Ge(111) with a single hydrogen atom chemisorbed on each first-layer germanium atom, etch step (*Ge)3GeH + Br(g) → (*Ge)3Ge• + HBr(g) (Br• taking H), 1.25 nm² cell; r2SCAN+rVV10 (remark: without the halogen atom's spin-orbit coupling); ZPE correction to the reaction energy (separated reactants → separated products): -0.04 eV
SiO₂(0001) (α-quartz, 9.7 F per nm²) after adsorbing 1.4 HF per nm², 1.44 nm² cell; HSE06//r2SCAN+rVV10 (remark: a rebuilt layer, which a real surface needn't reach); vacuum level shift relative to the unmodified surface, referenced to the electrostatic potential deep in the slab: -0.19 eV